DFT results

formula	symmetry	theory	longitudinal wave speed c_L in a polycrystal [km s⁻¹]	transverse elastic wave velocity in the polycrystal [km s⁻¹]	θ_D^el [K]
Sr2SnO2SeS	Cm	DFT-PBEsol	4.370	2.369	288.4
Ga5P2As2Sb	Imm2	DFT-PBEsol	5.060	2.951	344.4
TiOsIrAl	F-43m	PET-OMAD-S+D3(BJ) (machine-learned potential)	5.582	3.158	439.4
MgCdZnSe2S	P1	DFT-HSE06	4.405	2.200	251.8
Au3TaSe4	P-43m	PET-MAD-S 1.6 (machine-learned potential)	2.902	1.528	169.5
GaAl3As2PSb	Cm	GFN1-xTB (tight binding)	4.816	2.543	298.0
LiYAuIn	F-43m	MACE-MPA-0 (machine-learned potential)	4.025	2.200	267.6
NbAgCu4	F-43m	PET-OMAD-S (machine-learned potential)	5.059	2.632	372.1